Simulation summary

The H adatom on the (111) surface of iridium (Fm-3m) (H adsorbed mid-terrace on unreconstructed vicinal (332), coordinated to 1 terrace Ir, close-packed B-type steps (triangular microfacet), terrace width 12.5 Å, one H per 8.1 Å of step) was studied in GGA-PBEsol (remark: converged only to about 0.04 eV), where its work function change relative to the clean surface equals -0.02 eV.